{"compound": "CuBi2MnO6", "space_group": "C2/m", "method": "HSE", "remark": "not the ground state", "calculated bandgap energy [eV]": 1.99}
{"compound": "Mg2HgZn2Te5", "space_group": "R3m", "system": "+4.5% shear strain between [0001] and [11-20]", "method": "optB88-vdW", "calculated bandgap energy [eV]": 0.51}
{"compound": "Cs1 O1", "space_group": "Cmce, No. 64", "system": "+2.25% uniaxial strain along [010], other dimensions held", "method": "DD-r2SCANH+SOC", "calculated bandgap energy [eV]": 4.76}
{"compound": "Ti3S3Se2Te", "space_group": "R3", "system": "+3.6% uniaxial strain along [0001]", "method": "HSE06+D3(BJ)", "calculated bandgap energy [eV]": 0.00}
{"compound": "Ce2O2S", "space_group": "P-3m1", "method": "HSE", "remark": "doubtful", "calculated bandgap energy [eV]": 2.24}
{"compound": "La2 O5 Pd2", "space_group": "P4₂/m, No. 84", "method": "DD-RSH-CAM+SOC", "calculated bandgap energy [eV]": 3.87}
{"compound": "Cs2SrCaBr6", "space_group": "Fm-3m", "method": "evGW0@r2SCAN", "calculated bandgap energy [eV]": 7.09}
{"compound": "β-V₂O₅", "system": "-2.4% biaxial strain in the (001) plane", "method": "HSE06+D3(BJ)", "calculated bandgap energy [eV]": 3.18, "expt.": "unstrained V2O5 (Pmmn): band gap 2.2 eV (indirect)"}
{"compound": "Cu1 Hf4 Rh1", "space_group": "P4/mmm, No. 123", "system": "on the lattice of Hf4RhAu", "method": "GGA-PBEsol", "calculated bandgap energy [eV]": 0.00}
{"compound": "S1 Se1 Zr1", "space_group": "P2₁/m, No. 11", "system": "+1.5% biaxial strain in the (100) plane", "method": "GW (G0W0@PBE)", "remark": "doubtful: the step to a band edge, which was taken from another method's bands, may not hold here", "calculated bandgap energy [eV]": 1.51, "expt.": "S1 Se1 Zr1 (P-3m1): band gap 1.46 eV (single crystal, n-type, approximate)"}
{"compound": "ordered Ba₀.₈Ca₀.₂Te", "space_group": "I4/mmm, No. 139", "system": "on the lattice of Sr4CaTe5", "method": "RS-DDH", "calculated bandgap energy [eV]": 2.12}
{"compound": "Pb7 Sn3", "space_group": "C2/m, No. 12", "system": "+2% biaxial strain in the (001) plane, other dimensions held", "method": "HSE", "calculated bandgap energy [eV]": 0.00}
{"compound": "Cl3 I1 Pt1", "space_group": "C2/m, No. 12", "system": "-1.2% biaxial strain in the (001) plane", "method": "LC-ωPBE+SOC", "calculated bandgap energy [eV]": 5.86}
{"compound": "Cd1 S1 Se1 Sr1", "space_group": "R3m, No. 160", "method": "sX-LDA", "calculated bandgap energy [eV]": 2.26}
{"compound": "As2 Ba1 Ca2", "space_group": "P-3m1, No. 164", "system": "on the lattice of BaCa2P2", "method": "SCAN", "calculated bandgap energy [eV]": 1.75}
{"compound": "Al4 Ge1 Ir5", "space_group": "P4/mmm, No. 123", "system": "+2% uniaxial strain along [110], other dimensions held", "method": "v2-sregTM", "calculated bandgap energy [eV]": 0.00}